Computed values

We ran TASK on PrZnSbO in P4/nmm, #129 and found that its largest spin moment on one atom is 1.895 μB.